DFT-r2SCAN gives InGaAl4P2As4 (space group Cm) a hole eff. mass (directional harmonic avg.) of 0.258 m_0. MACE-MPA-0 (machine-learned potential) gives Pr2Zr2O5S2 (space group I4/mmm) a G_Hill of 41.70 GPa, a Young's modulus (Voigt–Reuss–Hill average) of 112.3 GPa, a single-crystal elastic constant C11 of 204.2 GPa, a single-crystal elastic constant C12 of 81.66 GPa, a single-crystal elastic constant C13 of 93.45 GPa and a single-crystal elastic constant C33 of 155.5 GPa. evGW0@r2SCAN predicts that Al2SnSe (space group I-42d) (ε_biax = +1% in the (110) plane) has a calculated smallest direct gap of 1.767 eV. DFT-HSE06 gives Ba2RuInO6 (space group Fm-3m) (+1% biaxial strain in the (111) plane) (remark: not the ground state; without LO-TO splitting) a top zone-centre optical mode of 770 cm^-1. DFT-PBEsol gives SrAuCuGe2 (space group I-4m2) (ε_biax = +0.75% in the (001) plane) a density of states within about 0.2 eV of the Fermi energy of 0.313 states/eV per atom, a ΔE vs. the undeformed cell of 0.802 meV per atom and a mean in-plane stress σ∥ (positive = tensile) of 0.916 GPa. r2SCAN+D3(BJ) predicts that 1T-hafnium diselenide (space group P-3m1) (pressure: 3 GPa) has an atomic volume of 23.3 Å3/atom. DFT-r2SCAN predicts that Li2CsI3 (space group P-4m2) (pressure: 4 GPa) has a static k value of 4.9. SOGGA11-X predicts that Cd5HgTe6 (space group P3m1) has a calculated E_gap of 2.65 eV. OFR2 gives SrPtZn2Ga (space group Imm2) an atomic volume of 19.7 Å3/atom. r2SCAN+rVV10 predicts that PbCdTe2 (space group P3m1) (remark: without LO-TO splitting) has a top zone-centre optical mode of 168 cm^-1. DFT-PBEsol gives Cd3Zn4Se7 (space group R3) a bulk modulus B0 of 59 GPa. MACE-MPA-0 (machine-learned potential) gives Al4Ga (space group I4/m) a single-crystal elastic constant C44 of 23.42 GPa, a Poisson's ratio (Voigt–Reuss–Hill average) of 0.370, a longitudinal sound speed in the polycrystalline material of 5.461 km/s, a speed of sound (shear waves, polycrystal) of 2.482 km/s and a θD from the mean sound velocity of 326.2 K. DFT-PBEsol predicts that Au10InSn (space group C2/m) has an atomic volume of 17.8 Å3/atom. evGW0@r2SCAN predicts that BeZn3S4 (space group P-4m2) has a calculated smallest direct gap of 4.322 eV. DFT-PBEsol gives CdMg3Te4 (space group Pmm2) an electron effective mass of 0.15 m_0. PET-OMat-S+D3(BJ) (machine-learned potential) gives Li2TeIBr5 (space group Cm) (+2% [100] uniaxial strain) a lowest Γ-point phonon frequency excluding acoustic modes (imaginary reported as negative) of 58.62 cm^-1.